the Mn-Fe-Co compound MnFe₂Co₂ [P1̄] was studied in MEAM (force field), where its G_VRH equals 65.68 GPa, its E_Hill equals 176.7 GPa, its max. Γ phonon freq. (computed cell) equals 299.2 cm^-1, its mixing enthalpy with respect to C2/m MnFe₄ and C2/m MnCo₄ equals -56.97 meV/atom, its Hill-averaged Poisson ratio equals 0.345 and its v_L (polycrystal) equals 5.837 km s⁻¹.
Within rigid-ion Morse (force field), Sr₄SiGeO₈ [Pc] is found to have a G_VRH of 33.61 GPa, an E_Hill of 87.07 GPa, a max. Γ phonon freq. (computed cell) of 887.4 cm^-1, a mixing enthalpy with respect to P21/c Sr₂SiO₄ and P21/c Sr₂GeO₄ of 2.901 meV/atom, a Hill-averaged Poisson ratio of 0.295 and a v_L (polycrystal) of 5.044 km s⁻¹.
Al₃In₃P₂As₃Sb [Pmm2] was studied in PET-OMAD-S (machine-learned potential), where its G_VRH equals 29.11 GPa, its E_Hill equals 75.34 GPa, its max. Γ phonon freq. (computed cell) equals 378.4 cm^-1, its mixing enthalpy with respect to Pmm2 In₆P₂As₃Sb and Pmm2 Al₆P₂As₃Sb equals 14.79 meV/atom, its Hill-averaged Poisson ratio equals 0.294 and its calculated Vickers hardness (empirical relation) equals 4.396 GPa.
Within PET-OMat-S (machine-learned potential), the Fe-In-Sn-Pb compound Fe₃InSnPb [Amm2] is found to have a G_VRH of 45.75 GPa, an E_Hill of 114.0 GPa, a mixing enthalpy with respect to P6/mmm Fe₃InSn₂ and P6/mmm Fe₃InPb₂ of 4.628 meV/atom, a Hill-averaged Poisson ratio of 0.245, a v_L (polycrystal) of 3.897 km s⁻¹ and a transverse acoustic velocity v_T in polycrystalline form of 2.264 km s⁻¹.
Sc₃SeS₂ [Immm] was studied in SevenNet-0 (machine-learned potential), where its G_VRH equals 28.85 GPa, its E_Hill equals 77.97 GPa, its Hill-averaged Poisson ratio equals 0.351, its v_L (polycrystal) equals 5.539 km s⁻¹, its transverse acoustic velocity v_T in polycrystalline form equals 2.654 km s⁻¹ and its elastic Debye temperature θ_D equals 334.3 K.
Within SevenNet-l3i5 (machine-learned potential), lithium aluminum gallium sulfide (Li₃Al₂GaS₆) [Cm] is found to have a G_VRH of 15.84 GPa, an E_Hill of 43.56 GPa, a max. Γ phonon freq. (computed cell) of 450.2 cm^-1, a mixing enthalpy with respect to R3m LiAlS₂ and R3m LiGaS₂ of -3.000 meV/atom, a Hill-averaged Poisson ratio of 0.375 and a v_L (polycrystal) of 5.516 km s⁻¹.
CsBiSTe [R3m] was studied in HSE06, where its G_VRH equals 16.58 GPa, its E_Hill equals 42.29 GPa, its elastic tensor component C11 equals 54.50 GPa, its elastic tensor component C12 equals 18.72 GPa, its elastic tensor component C13 equals 19.97 GPa and its elastic tensor component C33 equals 55.90 GPa.
the Sc-Pd-Ag-In compound Sc₄Pd₂AgIn [R3̄m] was studied in SevenNet-l3i5 (machine-learned potential), where its G_VRH equals 17.44 GPa, its E_Hill equals 48.97 GPa, its elastic tensor component C11 equals 118.5 GPa, its elastic tensor component C12 equals 81.24 GPa, its elastic tensor component C13 equals 66.05 GPa and its elastic tensor component C33 equals 106.3 GPa.
Within r2SCAN, Sn₂SeTe [Pmc2₁] is found to have a G_VRH of 13.62 GPa, an E_Hill of 33.55 GPa, a Hill-averaged Poisson ratio of 0.232, a v_L (polycrystal) of 2.574 km s⁻¹, a transverse acoustic velocity v_T in polycrystalline form of 1.521 km s⁻¹ and an elastic Debye temperature θ_D of 159.2 K.
CdZn4O5 [I-4] was studied in PBEsol, where its G_VRH equals 33.51 GPa, its E_Hill equals 92.89 GPa, its elastic tensor component C11 equals 170.6 GPa, its elastic tensor component C12 equals 110.9 GPa and its elastic tensor component C13 equals 125.3 GPa.
the Sc-Ru-Ni compound Sc₃Ru₂Ni [P4/mmm] was studied in SevenNet-0 (machine-learned potential), where its G_VRH equals 27.55 GPa, its E_Hill equals 76.74 GPa, its elastic tensor component C11 equals 174.0 GPa, its elastic tensor component C12 equals 86.58 GPa, its elastic tensor component C13 equals 95.76 GPa and its elastic tensor component C33 equals 170.2 GPa.
Within MACE-MPA-0 (machine-learned potential), MgZnSn₂P₄O₁₆ [C2/m] is found to have a G_VRH of 49.95 GPa, an E_Hill of 120.2 GPa, a max. Γ phonon freq. (computed cell) of 1148 cm^-1, a mixing enthalpy with respect to C2/m MgSnP₂O₈ and C2/m ZnSnP₂O₈ of 1.308 meV/atom, a Hill-averaged Poisson ratio of 0.204 and a v_L (polycrystal) of 5.779 km s⁻¹.
Within MACE-MPA-0 (machine-learned potential), Hf5MnRh4 [P4/mmm] is found to have a G_VRH of 48.87 GPa, an E_Hill of 133.2 GPa, an elastic tensor component C11 of 214.2 GPa, an elastic tensor component C12 of 128.4 GPa, an elastic tensor component C13 of 139.5 GPa and an elastic tensor component C33 of 210.3 GPa.
the Pt-Pd compound PtPd₅ [C2/m] was studied in MACE-MPA-0 (machine-learned potential), where its G_VRH equals 52.20 GPa, its E_Hill equals 141.5 GPa, its Hill-averaged Poisson ratio equals 0.355, its v_L (polycrystal) equals 4.226 km s⁻¹, its transverse acoustic velocity v_T in polycrystalline form equals 2.002 km s⁻¹ and its elastic Debye temperature θ_D equals 269.2 K.
the Ba-Cu-Sn compound BaCuSn₃ [I4mm] was studied in MACE-MPA-0 (machine-learned potential), where its G_VRH equals 16.54 GPa, its E_Hill equals 44.46 GPa, its elastic tensor component C11 equals 60.31 GPa, its elastic tensor component C12 equals 40.91 GPa, its elastic tensor component C13 equals 38.95 GPa and its elastic tensor component C33 equals 69.24 GPa.
cesium thallium selenide (CsTlSe₂) [I4/mcm] was studied in LDA, where its G_VRH equals 12.66 GPa, its E_Hill equals 32.43 GPa, its elastic tensor component C11 equals 41.91 GPa, its elastic tensor component C12 equals 13.42 GPa, its elastic tensor component C13 equals 12.10 GPa and its elastic tensor component C33 equals 67.24 GPa.
Within PET-OMAD-S (machine-learned potential), NbVMoAl [Ama2] is found to have a G_VRH of 72.39 GPa, an E_Hill of 190.2 GPa, a max. Γ phonon freq. (computed cell) of 346.4 cm^-1, a mixing enthalpy with respect to Ama2 V₂MoAl and Ama2 Nb₂MoAl of 36.23 meV/atom, a Hill-averaged Poisson ratio of 0.314 and a v_L (polycrystal) of 6.040 km s⁻¹.
the Pt-Ag-Ga compound PtAgGa₂ [Pmc2₁] was studied in SevenNet-l3i5 (machine-learned potential), where its G_VRH equals 20.03 GPa, its E_Hill equals 55.91 GPa, its max. Γ phonon freq. (computed cell) equals 210.4 cm^-1, its Hill-averaged Poisson ratio equals 0.396, its v_L (polycrystal) equals 3.354 km s⁻¹ and its transverse acoustic velocity v_T in polycrystalline form equals 1.392 km s⁻¹.
ruthenium germanide (Ru₃Ge) [P6₃/mmc] was studied in r2SCAN, where its G_VRH equals 18.99 GPa, its E_Hill equals 55.66 GPa, its elastic tensor component C11 equals 304.8 GPa, its elastic tensor component C12 equals 286.2 GPa, its elastic tensor component C13 equals 204.1 GPa and its elastic tensor component C33 equals 458.8 GPa.
Within PBEsol, AgHg₂BSe₄ [I4̄] is found to have a G_VRH of 18.46 GPa, an E_Hill of 50.49 GPa, an elastic tensor component C11 of 80.49 GPa, an elastic tensor component C12 of 55.27 GPa, an elastic tensor component C13 of 55.66 GPa and an elastic tensor component C33 of 78.37 GPa.
Within SevenNet-0 (machine-learned potential), the Ta-Ti-Co-Ru compound TaTiCo₅Ru [Pmm2] is found to have a G_VRH of 45.37 GPa, an E_Hill of 125.7 GPa, a max. Γ phonon freq. (computed cell) of 240.0 cm^-1, a Hill-averaged Poisson ratio of 0.385, a v_L (polycrystal) of 4.811 km s⁻¹ and a transverse acoustic velocity v_T in polycrystalline form of 2.079 km s⁻¹.
Ga₁₂Sn₃Sb₆TeS₂ [Fmm2] was studied in r2SCAN, where its G_VRH equals 30.03 GPa, its E_Hill equals 74.84 GPa, its max. Γ phonon freq. (computed cell) equals 254.7 cm^-1, its mixing enthalpy with respect to Fmm2 Ga₄SnSb₂Te and Fmm2 Ga₄SnSb₂S equals -4.867 meV/atom, its Hill-averaged Poisson ratio equals 0.246 and its v_L (polycrystal) equals 4.117 km s⁻¹.
Within GFN1-xTB (tight binding), Sn₂Si₂CGe₃ [Cmm2] is found to have a G_VRH of 30.33 GPa, an E_Hill of 81.06 GPa, a Hill-averaged Poisson ratio of 0.336 and a calculated Vickers hardness (empirical relation) of 4.579 GPa.
Within PET-OMAD-S (machine-learned potential), Ba₄Si₅Ge₃ [R3] is found to have a G_VRH of 29.78 GPa, an E_Hill of 74.39 GPa, a max. Γ phonon freq. (computed cell) of 360.1 cm^-1, a mixing enthalpy with respect to P4332 BaSi₂ and P4332 BaGe₂ of 5.271 meV/atom, a Hill-averaged Poisson ratio of 0.249 and a v_L (polycrystal) of 4.270 km s⁻¹.